MoPd2Au2 (P-3m1)
functional: PET-OMat-S (machine-learned potential)
Hill shear modulus: 29.26 GPa
Young's modulus E in the Hill approximation: 82.55 GPa
elastic stiffness c11: 216.7 GPa
elastic stiffness c12: 166.3 GPa
elastic stiffness c13: 103.7 GPa
elastic stiffness c33: 213.6 GPa